Computed values

TaTi2SiC4 [P3m1], -0.8% uniaxial strain along [0001] / r2SCAN meta-GGA / unit-cell edge length a 3.292 Å / unit cell dimension c 10.79 Å / density ρ 5.785 g/cc / average nearest-neighbor distance ⟨dNN⟩ 1.978 Å / shortest bond length from Si to its first coordination sphere 1.872 Å / distance from Si to its farthest first-shell neighbor 1.995 Å
Sb2Te3 (antimony telluride) [C2/m, #12] / r2SCAN+D3(BJ) / unit-cell edge length a 7.416 Å / b lattice parameter 4.277 Å / unit cell dimension c 10.63 Å / density ρ 6.346 g/cc / average nearest-neighbor distance ⟨dNN⟩ 3.028 Å / average nearest-neighbor distance around Sb (CN = 6) 3.080 Å; vs experiment: Sb2Te3 (tetradymite, R-3m): density = 6.44 g/cm³
ordered GeS0.25Se0.25Te0.5 [R3m, #160], -1.5% (0001) biaxial strain / r2SCAN meta-GGA / unit-cell edge length a 3.965 Å / unit cell dimension c 44.02 Å / density ρ 5.458 g/cc / average nearest-neighbor distance ⟨dNN⟩ 2.673 Å / shortest bond length from Ge to its first coordination sphere 2.556 Å / distance from Ge to its farthest first-shell neighbor 3.337 Å
Ti2Te [I4/mmm] / r2SCAN meta-GGA / unit-cell edge length a 3.536 Å / unit cell dimension c 8.755 Å / density ρ 6.776 g/cc / average nearest-neighbor distance ⟨dNN⟩ 2.889 Å
ordered Hg0.2Zn0.8Se0.2Te0.8 [R3m, #160] / r2SCAN meta-GGA / unit-cell edge length a 4.321 Å / unit cell dimension c 53.17 Å / density ρ 6.091 g/cc / average nearest-neighbor distance ⟨dNN⟩ 2.612 Å
MgCrH6 [R-3, #148] / DFT (PBEsol) (remark: doubtful) / unit-cell edge length a 4.871 Å
ScTi3 [Cmcm, #63] / r2SCAN meta-GGA / unit-cell edge length a 6.083 Å / b lattice parameter 10.50 Å / unit cell dimension c 4.706 Å / density ρ 4.166 g/cc / average nearest-neighbor distance ⟨dNN⟩ 2.925 Å
TiAl2 [P2/m, #10] / r2SCAN meta-GGA / unit-cell edge length a 4.901 Å / b lattice parameter 2.852 Å / unit cell dimension c 6.889 Å / density ρ 3.514 g/cc / average nearest-neighbor distance ⟨dNN⟩ 2.733 Å / cell angle beta (conventional cell) 92.16 °; vs experiment: TiAl2 (I41/amd): density = 3.512 g/cm³ (X-ray density)
1T-vanadium diselenide / r2SCAN+D3(BJ) / unit-cell edge length a 3.402 Å / unit cell dimension c 6.074 Å / density ρ 5.696 g/cc / average nearest-neighbor distance ⟨dNN⟩ 2.489 Å / average nearest-neighbor distance around Se (CN = 3) 2.489 Å; vs experiment: a = 3.352, c = 6.104 Å (octahedral, metal-rich sample)
8H-silicon carbide [P6_3mc, #186], +1.5% uniaxial deformation along [1-100] / r2SCAN meta-GGA / unit-cell edge length a 3.111 Å / unit cell dimension c 20.11 Å / density ρ 3.187 g/cc / average nearest-neighbor distance ⟨dNN⟩ 1.889 Å / shortest bond length from Si to its first coordination sphere 1.888 Å / distance from Si to its farthest first-shell neighbor 1.904 Å; vs experiment: unstrained SiC (2H wurtzite, P63mc): density = 3.2 g/cm³ (single crystal, X-ray density, X-ray diffraction); unstrained SiC (8H, P63mc): a = 3.078, c = 20.108 Å
15R-zinc sulfide [R3m, #160], -3% uniaxial deformation along [1-100] / r2SCAN meta-GGA / unit-cell edge length a 3.734 Å / unit cell dimension c 47.03 Å / density ρ 4.184 g/cc / average nearest-neighbor distance ⟨dNN⟩ 2.315 Å / shortest bond length from S to its first coordination sphere 2.315 Å / distance from S to its farthest first-shell neighbor 2.333 Å; vs experiment: unstrained ZnS (15R, R3m): a = 3.82, c = 46.8 Å (hexagonal axes); unstrained ZnS (phase not stated): density = 4.088 g/cm³ (single crystal, 300 K)
NbRuNiAl [I-4m2, #119], under 4 GPa / r2SCAN meta-GGA / unit-cell edge length a 3.993 Å / unit cell dimension c 6.900 Å / density ρ 8.444 g/cc / average nearest-neighbor distance ⟨dNN⟩ 2.638 Å / shortest bond length from Ni to its first coordination sphere 2.638 Å / distance from Ni to its farthest first-shell neighbor 2.823 Å
Zr3TiBi2P2 [P3m1] / r2SCAN meta-GGA / unit-cell edge length a 3.822 Å / unit cell dimension c 13.40 Å / density ρ 7.851 g/cc / average nearest-neighbor distance ⟨dNN⟩ 2.663 Å
Sc3AsS2Se4 [Cm, #8], +1.5% uniaxial deformation along [010] / r2SCAN+D3(BJ) / unit-cell edge length a 18.54 Å / b lattice parameter 3.800 Å / unit cell dimension c 6.535 Å / density ρ 4.286 g/cc / average nearest-neighbor distance ⟨dNN⟩ 2.541 Å / shortest bond length from As to its first coordination sphere 2.412 Å
Y3Rh2Ag [P4/mmm], -0.75% biaxial strain in the (001) plane / DFT (PBEsol) / unit-cell edge length a 3.386 Å / unit cell dimension c 10.70 Å / density ρ 7.854 g/cc / average nearest-neighbor distance ⟨dNN⟩ 2.949 Å / shortest bond length from Y to its first coordination sphere 2.911 Å / distance from Y to its farthest first-shell neighbor 3.386 Å
ordered InGa0.5Al0.5Sb0.5As2.5 [Cm, #8], +4.5% uniaxial deformation along [001] / r2SCAN meta-GGA / unit-cell edge length a 20.86 Å / b lattice parameter 4.108 Å / unit cell dimension c 6.451 Å / density ρ 5.039 g/cc / average nearest-neighbor distance ⟨dNN⟩ 2.529 Å / shortest bond length from Al to its first coordination sphere 2.444 Å